With optB88-vdW//rev-vdW-DF2, we obtain for Ir(cod)Cp adsorbed on Ir(111) precovered with 1.2 (Cp) per nm² (1.61 nm² cell, cod: 1,5-cyclooctadiene) (remark: the same calculation in rev-vdW-DF2 missed its lab check on clean surfaces) a formation energy (against Ir(cod)Cp(g)) of -1.26 eV.